{"formula": "third saddle point along the reaction path for Ti–O bond rupture by H3PO4 in water-solvated Ti(OH)3-OTi(OH)3 (cluster model for TiO2)", "case": "1 further explicit water, etchant at 1 mol/L, a path on which the metal first binds the new group; at this point: Ti-O forms", "xc": "B3LYP-D4/C-PCM", "internuclear distance of the scissile Ti–O bond to the leaving group [angstrom]": 1.901, "imaginary-mode frequency νi (magnitude) [cm^-1]": 69, "Ti-O distance (forming bond) [angstrom]": 2.845, "entering group–reaction centre–leaving group angle [degrees]": 80}
{"formula": "gas-phase protolysis MoHCp(CO)3 + HCl → MoHCl(CO)3 + CpH", "xc": "transition-state theory with Eckart tunneling on PBE0-D3(BJ)//ωB97X-D3(BJ)", "remark": "the same calculation in ωB97M-V missed its lab check on rates", "log₁₀ of the rate coefficient in cm³ molecule⁻¹ s⁻¹ at 100 °C in the high-pressure limit": -32.3, "log₁₀ of the rate coefficient in cm³ molecule⁻¹ s⁻¹ at 200 °C in the high-pressure limit": -28.2, "log₁₀ of the rate coefficient in cm³ molecule⁻¹ s⁻¹ at 300 °C in the high-pressure limit": -25.5, "log₁₀ of the rate coefficient in cm³ molecule⁻¹ s⁻¹ at 400 °C in the high-pressure limit": -23.6}
{"formula": "GaN", "case": "Ir interstitial defect (Ir_i), charge 0, spin 1/2, about Cs symmetry, nucleus: Ga with 2 N at 1.85 to 1.88 Å and 1 Ir at 2.21 Å, 2.21 Å from the atom with the most spin", "xc": "HSE06", "remark": "the isotropic part lacks core polarization", "gallium-69 contact hyperfine constant [MHz]": -42.6, "b(⁶⁹Ga) (axial hf term, A∥ = a + 2b) [MHz]": 1.15}
{"formula": "amorphous Ga-Zn mixed oxide with a molar Ga-to-Zn ratio of 5:1", "case": "O atom (bonded to 2 Ga and 1 Zn; 2.87 Å from the defect) at an O vacancy holding one H (charge -1; as H on metal; the missing O was bonded to 3 Ga; nearest metals Ga at 1.6 Å, Ga at 1.7 Å, Ga at 2.2 Å, Ga at 3.2 Å and Ga at 3.3 Å)", "xc": "HSE06 on r2SCAN geometries", "remark": "such values missed their lab check; a learned potential made the glass; metals trap two of the electrons", "¹⁷O QCC (C_Q) [MHz]": 5.94}
{"formula": "amorphous Ga-Zn mixed oxide with a molar Ga-to-Zn ratio of 1:5", "case": "10 O atoms (those within 4 Å of the defect) at an O vacancy (charge +2; the missing O was bonded to 2 Ga and 1 Zn; nearest metals Zn at 2.3 Å, Ga at 2.9 Å, Ga at 2.9 Å, Zn at 3.0 Å and Zn at 3.2 Å)", "xc": "r2SCAN", "remark": "not checked against measurements; a learned potential made the glass; includes a lasting rearrangement of the glass; without the cell's charged background, about 0.2 eV higher per unit of positive charge", "average initial-state O 1s core-level binding energy shift relative to the same atoms in the defect-free structure [eV]": 0.16}
{"formula": "α-quartz SiO2(0001) with a geminal silanol density of 9.7 nm⁻²", "case": "surface O atom (bonded to H and Si, and to Ti of the adsorbate; donating an H bond to O; 0.1 Å above the adsorbate-free surface's top heavy atom; one of 2 alike) beside intact adsorbed TiF4, θ = 0.70 nm⁻²", "xc": "r2SCAN on r2SCAN+rVV10 geometries", "ground-state Bader charge of O [e]": -1.47, "Q_Bader of O (final state, incl. core-hole charge) [e]": -0.89, "full span of initial-state O 1s XPS shifts within the set of like atoms (highest − lowest) [eV]": 0.15}
{"formula": "non-crystalline In–Ga–Zn oxide with [In]:[Ga]:[Zn] = 3:2:1", "case": "In atom (bonded to 6 O; 2.86 Å from the defect) at interstitial H (charge -1; as a hydroxyl; nearest metals Ga at 2.3 Å, In at 2.3 Å, In at 2.6 Å, In at 2.9 Å and Ga at 2.9 Å)", "xc": "r2SCAN", "remark": "not checked against measurements; a learned potential made the glass; it may ionize in a larger cell; metals trap two of the electrons, and in HSE06 such forms are almost never as stable as charge +1; without the cell's charged background, about 0.2 eV higher per unit of positive charge; with the core hole its sign may differ", "In 1s binding energy shift without final-state effects, relative to the In average in the defect-free film [eV]": -0.23, "initial-state In 1s core-level binding energy shift relative to the same atom in the defect-free structure [eV]": -0.02}
{"formula": "amorphous In-Zn oxide (In:Zn = 1:5)", "case": "O atom (bonded to 2 In and 2 Zn; 3.32 Å from the defect) at an O vacancy holding one H (charge +1; as H on metal; the missing O was bonded to 4 Zn; nearest metals Zn at 1.9 Å, Zn at 2.0 Å, Zn at 2.2 Å, Zn at 2.3 Å and Zn at 2.7 Å)", "xc": "HSE06 on r2SCAN geometries", "remark": "such values missed their lab check; a learned potential made the glass", "¹⁷O QCC (C_Q) [MHz]": -2.71}
{"formula": "H3PO4-induced splitting of the Si–N bond in a water-solvated silicon nitride cluster (Si(NHSiH3)2(NH2)-NH2)", "case": "microsolvated by 3 extra waters, 1 mol/L etchant, associative route", "xc": "LC-ωPBE-D3(BJ)/SMD//B3LYP-D4", "remark": "this method missed its lab check; the change with temperature is unreliable; rough, as its top isn't a saddle; ωB97M-V's Si-N barriers are far below those from measured etch rates", "log₁₀(k_TST/s⁻¹) per bond (80 °C, [etchant] = 1 M)": 9.6}
{"formula": "zinc-blende ZnS", "sg": "F-43m", "case": "Cl on S's site next to a vacancy of S, in its lowest form at each charge", "xc": "HSE06", "remark": "the pair may not be bound; energies and stresses disagree on it; not checked against measurements", "pressure coefficient of the energy separation from the VBM up to the (+3/+1) level [meV/GPa]": -127, "pressure dependence of the (+3/+1) level depth below EC, d(EC − ET)/dP [meV/GPa]": 190}
{"formula": "fluorinated monoclinic HfO2(001), with 7.6 bridging F per nm², after replacing 1.9 O per nm² by 2 F each", "case": "simulation cell with a 1.05 nm² cross-section parallel to the surface", "xc": "r2SCAN+rVV10", "remark": "a rebuilt layer, which a real surface needn't reach; the starting surface has a lower form", "mean Bader charge per added fluorine atom bonded to 1 Hf [e]": -0.69, "d(F-Hf), mean for added F bonded to 1 Hf [angstrom]": 1.896}
{"formula": "Al7BN8", "sg": "Cm", "case": "Cl interstitial defect (Cl_i), chemically ordered alloy", "xc": "DD-RSH-CAM", "distance between Cl and its nearest neighbor Al in the +4 charge state [angstrom]": 2.19, "distance between Cl and its nearest neighbor B in the -3 charge state [angstrom]": 1.79}
{"formula": "cubic Y2O3", "sg": "Ia-3", "case": "Ge on Y's site next to Si on Y's site, charge 0, C1 symmetry, local vibrational mode: the 2nd highest of 4, mainly a stretch of O-Si", "xc": "PBEsol at r2SCAN's lattice", "remark": "its lab check passed, but had no case like this", "harmonic wavenumber ν̃ [cm^-1]": 752}
{"formula": "polar orthorhombic (Pca21) HfO2 with Ho on 18.8% of the cation sites and compensating vacancies on 4.69% of the O sites", "case": "stress-free, one quasi-random Hf26Ho6O61 cell", "xc": "HSE06", "remark": "not checked against measurements; the polar phase is strongly distorted; 4f levels left out", "computed band gap Eg (counting any defect levels) [eV]": 5.5}
{"formula": "Si-H bond oxidation by H2O2 in water (SiGeSn cluster model Si(SiH3)(SnH3)(OH)-H)", "case": "single-step oxidation in 1 M etchant, 3 extra water molecules treated explicitly", "xc": "LC-ωPBE-D3(BJ)/SMD//B3LYP-D4", "remark": "this method missed its lab check; a lower path may exist", "ΔG‡ at 25 °C (maximum rise in G from the reactants or any prior minimum) [kJ mol⁻¹]": 155.3, "log₁₀(k_TST/s⁻¹) per bond (25 °C, [etchant] = 1 M)": -14.4}
{"formula": "Ge on Si's site near the interface of HfO2/SiO2 on Si(001)", "case": "0.7 Å into the amorphous SiO2 from interface 2, the first interface of SiO2 with HfO2, at a site bonded to 4 O", "xc": "TASK", "remark": "one site in one model; includes a wider rearrangement of the stack; not converged with the cell's size; the same calculation in HSE06 missed its lab check", "effective correlation energy U (negative for negative-U behavior), charge state -1 [eV]": -1.06}
{"formula": "GaP", "case": "Mg–Zn complex (Mg_Ga–Zn_Ga), charge -1, spin 1/2, about Cs symmetry, nucleus: P with 3 Ga at 2.33 to 2.35 Å and 1 Mg at 2.48 Å, 4.05 Å from the atom with the most spin", "xc": "HSE06", "remark": "probably depends on the cell's size; the isotropic part lacks core polarization", "³¹P isotropic hyperfine interaction a_iso [MHz]": 26.2, "b(³¹P) (A∥ = a + 2b) [MHz]": 21.5}
{"formula": "H-covered Ge(001)-2×1, with its top layer of Si", "case": "band of the scissor of SiH2 bonded to two Ge (2 modes per cell) at the reacting site before the step H* + H* → H2(g) (with both atoms from the first of two neighbouring top atoms that aren't dimerised (SiH-H and SiH-H); each site atom also has an outer H), cell covering 2.6 square nanometres", "xc": "r2SCAN+rVV10", "remark": "not checked against measurements", "IIR per cell (E ⊥ surface) [km/mol]": 32}
{"formula": "Hf(HN(CH3)2)(N(CH3)2)CpN adsorbed on Hf/N-terminated HfN(100)", "xc": "optB88-vdW//rev-vdW-DF2", "remark": "the same calculation in rev-vdW-DF2 missed its lab check; some starts fell apart, so it may be short-lived", "E_f (vs. Hf(s), CH4(g), NH3(g), H2(g)) [eV]": 4.00}
{"formula": "N2H4 adsorbed on Ru(0001) precovered with 1.3 dmbd per nm²", "case": "1.59 nm² cell, dmbd: 2,3-dimethylbutadiene", "xc": "r2SCAN+rVV10//rev-vdW-DF2", "remark": "the same calculation in rev-vdW-DF2 missed its lab check on clean surfaces", "adsorption energy E_ads (negative = bound) [eV]": -1.62}
{"formula": "NW", "sg": "Pm-3m", "case": "Cl interstitial migration, stable configuration: substitutional Cl on the N sublattice plus the ejected N atom", "xc": "PBEsol + harmonic transition-state theory on rescaled r2SCAN geometries and vibrations", "remark": "not checked against measurements; the lowest interstitial has a host atom off its site, which may take a high barrier to reach; in the undisturbed crystal it would dissolve less, bind to vacancies much more strongly and perhaps move faster; one saddle of the network is mostly a move of host atoms, with an assumed prefactor; a lower path may have been missed", "log₁₀ D (D in m²/s) at 100 °C": -73.3, "log₁₀ D (D in m²/s) at 400 °C": -44.2, "log₁₀ D (D in m²/s) at 800 °C": -30.7, "Arrhenius activation energy Ea of diffusion at 400 °C [eV]": 4.84, "common logarithm of the diffusion frequency factor D₀ in m²/s at 400 °C": -8.0}
{"formula": "adsorbed Cl atom on PtSi(011) (setting b < a < c) with Si termination and a precoverage of 3.8 CH3 per nm²", "case": "1.58 nm² of surface per periodic cell", "xc": "optB88-vdW//rev-vdW-DF2", "remark": "the same calculation in rev-vdW-DF2 missed its lab check on clean surfaces", "adsorption energy E_ads (negative = bound) [eV]": -3.89, "change in adsorption energy relative to the clean surface (positive = weaker binding) [eV]": -0.10}
{"formula": "gas-phase protolysis ScCp2Cl + CH3OH → Sc(CH3O)CpCl + CpH", "xc": "PBE0-D3(BJ)//ωB97X-D3(BJ)", "remark": "the same calculation in ωB97M-V missed its lab check on transition metals' reaction enthalpies", "298 K reaction enthalpy [kJ mol⁻¹]": 33.5}
{"formula": "ordered Hf0.5Zr0.5O2", "sg": "Pc", "case": "C–C complex (C_O–C_O), polar orthorhombic phase, Hf and Zr in alternate (001) planes, charge -1, spin 1/2, on the O site with 2 Hf and 2 Zr at a mean 2.19 Å and the O site with 2 Hf and 2 Zr at a mean 2.19 Å, about C1 symmetry, nucleus: C with 1 C at 1.46 Å, 2 Zr at 2.19 to 2.21 Å and 2 Hf at 2.33 to 2.56 Å, part of the defect and with the most spin", "xc": "PBEsol on HSE06 geometries", "remark": "this charge is never the stable one", "isotropic ¹³C hyperfine coupling constant [MHz]": 21.2, "axial component b of the carbon-13 hyperfine tensor (A∥ = a + 2b) [MHz]": 31.4, "integrated spin magnetization in the atom's Voronoi volume [electrons]": 0.355}